compound & symmetry & case & method & remark & conduction band minimum below the vacuum level [eV] \\
\hline
CrPd₂O₆ & - & neutral Vac(O) center (next to 1 Cr and 2 Pd) in a sheet, supercell size: 27 atoms & DFT-r2SCAN & doubtful: the run may have ended in a false, metastable or unconverged electronic or spin state & 7.30 \\
MgZnTe₂(110) & I4̄2d & 20.0 Å thin film & DFT-r2SCAN & - & 3.19 \\
PbZnO₂ & P4mm & atomically thin sheet, layer count 1 & HSE06@PBE & doubtful & 3.19 \\
ThNAt & P4/nmm & atomically thin sheet, 3-layer & optB86b-vdW & - & 3.13 \\
BeTl₂SiTe₄ & - & film, in (100) orientation,, roughly 8 angstroms thick, using the ordered phase's crystallographic axes, outermost tellurium atoms replaced by selenium & DFT-r2SCAN & - & 4.91 \\
CaCuAs(101̄0) & P6̄2m & 11.7 Å thin film & r2SCAN+D4 & - & 2.30 \\
BSe & R3̄m & atomically thin sheet, layer count 1 & HSE12 & - & 2.30 \\
Cd₂SnGeAs₄(100) & I4̄ & 15.1 Å thin film & EV93 & - & 3.58 \\
Ca2SiS4 & Fddd & (001) surface, 11.2 Å film & r2SCAN+D3(BJ)-ATM & - & 3.16 \\
Ge₂SeTe & Pmc2₁ & atomically thin sheet, 2-layer & DFT-HSE06 & doubtful: the cells may differ in a second way, such as a distortion that only some of them made, so their differences needn't come from the stated change & 3.44 \\
In₆Ga₂TeSe₇ & - & Cd(In) center (site 3 of 6) in a sheet, 1 of 12 replaced & r2SCAN+D3(BJ) & - & 5.59 \\
Mn2GeI6 & P-31m & sheet, 1 layer & DFT-r2SCAN & not the ground state & 3.46 \\
Cs₂MgBr₄(100) & I4/mmm & 10.7 Å thin film & r2SCAN+SOC & - & 1.54 \\
ThIrBi(110) & F4̄3m & 4.8 Å thin film & DFT-r2SCAN & - & 3.03 \\
Ga₃P₂As(010) & Cc & 5.8 Å thin film & r2SCAN+D4 & - & 4.88 \\
Ga₃AlN₂P₂(112̄0) & R3m & 7.0 Å thin film & DFT (LDA) & - & 4.57 \\
Cs₂HfCl₄Br₂(100) & C2/m & 6.4 Å thin film & DFT-r2SCAN & - & 2.09 \\
AlB₃N₄(112̄0) & R3m & 5.4 Å thin film & HSE12 & - & 1.69 \\
Bi₂Se₂Te(100) & Immm & 10.6 Å thin film & DFT-r2SCAN & - & 4.59 \\
wolframite InTaO4 & P2/c & (001) surface, 5.2 Å film & DFT (LDA) & - & 4.55 \\
TiSnS₃Se & Cm & atomically thin sheet, 2-layer & DFT-r2SCAN & doubtful & 6.40 \\
MgV₂O₂F₈ & C2/m & atomically thin sheet, 2-layer & HSE06+D3(BJ) & - & 5.70 \\
AgBiSF2 & Cmcm & (110) surface, 11.0 Å film & DFT-HSE06 & - & 2.94 \\
PtSSe & C2/m & atomically thin sheet, layer count 1 & rVV10 & - & 4.71 \\